Calculated properties

[DD-RSH-CAM] rutile TiO2 (space group P42/mnm), Re on Ti's site: emission linewidth at room temperature for hole capture by the +2 charge state = 0.72 eV
[r²SCAN] Si (space group Fd-3m), Be_i at the Lomer dislocation, Burgers vector 1/2⟨110⟩, line along ⟨110⟩, glide plane (001), core structure: 5/7 ring, one defect per 15.4 Å of line (remark: the crystal between the cell's cores is strongly sheared): d_min(Be–X) in bulk, X = any neighboring atom, charge state +1 = 2.29 Å, Löwdin atomic charge on Be in the bulk (q = +1) = 1.52 e, Hirshfeld magnetic moment of Be in the bulk in charge state +1 = 0.21 μ_B
[r²SCAN on HSE06 geometries] monoclinic ZrO2, aluminum-on-zirconium substitution adjacent to a silicon-on-zirconium substitution, charge 0, spin 1/2, about C1 symmetry, nucleus: O with 1 Si at 1.64 Å, 1 Al at 2.00 Å and 1 Zr at 2.23 Å, 4.25 Å from the atom with the most spin (remark: a lower, rearranged state exists): oxygen-17 quadrupole coupling constant (QCC) = 2.69 MHz, spin-up minus spin-down electron count in the atom's Voronoi cell = 0.028 electrons
[transition-state theory with Eckart tunneling on PW6B95-D3(BJ)//ωB97X-D3(BJ)] gas-phase silylation reaction MoOF4 + Si2Cl6 → MoO(SiCl3)F3 + SiCl3F (remark: not checked against measurements): log10 k_HPL at 100 °C (k in cm³/molecule/s) = -34.3, log10 k_HPL at 200 °C (k in cm³/molecule/s) = -30.3, log10 k_HPL at 300 °C (k in cm³/molecule/s) = -27.7, log10 k_HPL at 400 °C (k in cm³/molecule/s) = -25.8